According to AMSET without the carriers' screening of phonons (r2SCAN's bands fitted to HSE06's, with spin-orbit coupling), In1 S1 Te1 (P2$_{1}$, no. 4) (temperature: 900, bands: hse06, carriers: electrons, doping: 19) has an AMSET thermopower at n = 10¹⁹ cm⁻³ and T = 900 K of -425 μV K⁻¹, an AMSET power factor at 900 K and optimal electron doping of 6.2 μW/(cm K²), an n-type PF_max at 900 K (AMSET, best axis) of 8.0 μW/(cm K²), a ratio of the maximum n-type power factor along the best axis to the worst-axis power factor at the same carrier concentration (AMSET, 900 K) of 1.6 and a maximum figure of merit zT under electron doping at 900 K using an assumed lattice thermal conductivity of 0.44.